Ge3Si7O20 in I-4 by DFT (r2SCAN) → density 2.71 g/cc, cohesive energy per atom 5.96 eV/atom